Calculated properties

With r²SCAN, we obtain for the Ce-Cu-Al compound CeCu4Al (space group Cmmm) an average Bader charge of Ce of 1.43 e, an average Bader charge of Cu of -0.64 e and an average Bader charge of Al of 1.12 e. With r²SCAN, we obtain for Cu2MnHfS4 (space group I-42m) an average Bader charge of Cu of 0.55 e, an average Bader charge of Mn of 1.22 e, an average Bader charge of Hf of 2.11 e and an average Bader charge of S of -1.11 e. Calculations on the Sr-Ga compound Sr3Ga11 (space group Immm) with r²SCAN yield an average Bader charge of Sr of 1.32 e and an average Bader charge of Ga of -0.36 e. Calculations on Co4IrS8 (cobalt iridium sulfide) (space group C2/m) with r²SCAN yield an average Bader charge of Co of 0.79 e, an average Bader charge of Ir of 0.64 e and an average Bader charge of S of -0.47 e. With r²SCAN, we obtain for EuSc(BO3)2 (space group R-3) an average Bader charge of Eu of 2.20 e, an average Bader charge of Sc of 2.19 e, an average Bader charge of B of 2.41 e and an average Bader charge of O of -1.54 e. Calculations on V2S3 (vanadium sulfide) (space group P-1) with r²SCAN yield an average Bader charge of V of 1.51 e and an average Bader charge of S of -1.01 e. Calculations on Lu3HgN (lutetium mercury nitride) (space group Pm-3m) with r²SCAN yield an average Bader charge of Lu of 1.56 e, an average Bader charge of Hg of -2.63 e and an average Bader charge of N of -2.04 e. With r²SCAN, we obtain for KIrF5 (space group C2/c) an average Bader charge of K of 0.92 e, an average Bader charge of Ir of 2.17 e and an average Bader charge of F of -0.62 e.